Computed values

Crystal  Case  Theory  Remark  Result
gas-phase reaction BiCl2(OEt) → BiCl2 + OEt  -  r²SCAN-D4//PBE0-D3(BJ)  not checked against measurements  ΔH_diss(298 K) of the bond 240.0 kJ mol⁻¹
bare Ir(111)  O atom (bonded to H and C, and to Ir of the surface) of intact adsorbed iPrOH, coverage 0.98 per nm²  r²SCAN on r²SCAN+rVV10 geometries  -  Bader charge on O in the ground state -1.15 e; QTAIM charge of O in the presence of the core hole, including the hole's charge -0.82 e; increase in the adsorbate's Bader electron population with the core hole (an overestimate of the charge transfer) 0.40